Simulation summary

Task: estimate the MACE-MPA-0 (machine-learned potential) result for VSi in Cmmm (remark: without LO-TO splitting).
Answer: highest zone-center phonon 347 cm-1

Q: What does LDA give for cobalt monoboride in Pnma (+1.6% (001) biaxial strain, out-of-plane dimension fixed) (remark: doubtful)?
A: The density of states within about 0.2 eV of the Fermi level is 0.186 states/eV per atom.

Task: estimate the GGA-PBE result for indium scandium oxide (InSc3O6) in Cm.
Answer: density 4.205 g/cm³, mean distance to the nearest neighbour 2.026 Å, lattice constant a 13.28 Å, lattice constant b 3.329 Å, lattice constant c 6.377 Å and β of the conventional cell 104.5 °

Q: What does GGA-PBE give for lutetium scandium aluminum oxide (Lu2ScAlO6) in P4/mmm?
A: The volume is 11.4 Å³/atom.

Task: estimate the WC result for a 2D form of WTaTe3S.
Answer: calculated band gap 0.00 eV

Task: estimate the GGA-PBEsol result for Zr4C3N in R-3m.
Answer: volume 12.5 Å³/atom

Q: What does PET-OMat-S (machine-learned potential) give for tungstia in P4/nmm (applied [001]–[110] shear of +3%)?
A: The energy relative to the unstrained cell is 3.049 meV/atom and the shear stress is 2.076 GPa.

Q: What does GGA-PBE give for La2RuAlO6 in I4/m (-2.4% uniaxial strain along [001])?
A: The magnetic moment is 0.10 μB/atom.

Task: estimate the GGA-PBE result for vanadium niobium nitride (VNbN2) in P3m1 (at p = 1.5 GPa).
Answer: volume 11.9 Å³/atom

Q: What does MACE-MPA-0 (machine-learned potential) give for LiScO2 in P-6m2?
A: The lowest optical phonon at the zone centre (negative if imaginary) is 233.2 cm⁻¹.

Task: estimate the r²SCAN result for platinum palladium silicide (PtPdSi2) in Pmn2_1.
Answer: density of states within about 0.2 eV of the Fermi level 0.227 states/eV per atom

Q: What does SevenNet-l3i5+D3(BJ) (machine-learned potential) give for HfTiO4 in P21/m (+1.2% uniaxial strain along [010])?
A: The volume is 10.8 Å³/atom.

Q: What does GGA-PBEsol give for copper in Fm-3m?
A: The bulk modulus is 165 GPa.
When it is measured, the bulk modulus is 140 GPa (cold-drawn).

Task: estimate the GGA-PBEsol result for scandium orthoaluminate in R3m.
Answer: hole mass (harmonic mean over directions) 0.865 m_e

Task: estimate the GGA-PBEsol result for the Al-Cu compound AlCu in P-6m2.
Answer: density of states within about 0.2 eV of the Fermi level 0.247 states/eV per atom and mean Fermi velocity 8.366 10⁵ m/s

Q: What does GGA-PBEsol give for barium bismuth oxide (Ba3Bi2O6) in I4/mmm?
A: The density is 7.375 g/cm³, the mean distance to the nearest neighbour is 2.306 Å, the lattice constant a is 4.550 Å and the mean distance from the Bi site to its 5 nearest neighbours is 2.240 Å.